Simulation summary

| Formula | Symmetry | Theory | net magnetic moment μ [Bohr magnetons per atom] |
|---|---|---|---|
| strontium yttrium scandium telluride SrYScTe4 | P2/m | r2SCAN+rVV10 | 0.00 |
| bismuth copper oxide Bi2Cu4O5 | Pnna | r2SCAN meta-GGA | 0.00 |
| silver zinc gallium telluride AgZnGaTe3 | Cm | r2SCAN meta-GGA | 0.00 |
| LiMn2(PO4)2·2H2O | P1 | r2SCAN+U | 0.00 |
| lanthanum bismuth oxide LaBi5O9 | Cm | r2SCAN+rVV10 | 0.00 |
| Th3Ni2B2C3 | I4/mmm | r2SCAN meta-GGA | 0.00 |
| Ca-Au compound Ca6Au5 | Immm | r2SCAN meta-GGA | 0.00 |
| Li4Ca2MgSi2N6 | C2/m | r2SCAN meta-GGA | 0.00 |
| SiTe | Cmc21 | r2SCAN+rVV10 | 0.00 |
| Ca-Pd-Cu compound Ca4PdCu3 | Pmm2 | r2SCAN meta-GGA | 0.00 |
| Au2BrCl3 | P-1 | r2SCAN+rVV10 | 0.00 |
| CsSi2O4(OH) | C2/m | r2SCAN meta-GGA | 0.00 |
| mercury indium telluride HgIn2Te2 | Ibam | r2SCAN meta-GGA | 0.00 |
| Ru2BeGe | P4/mmm | r2SCAN+rVV10 | 0.00 |
| Ca-Cu-In compound CaCu4In | F-43m | r2SCAN meta-GGA | 0.00 |
| Ti3Ni3Zn2Ga | Amm2 | r2SCAN meta-GGA | 0.00 |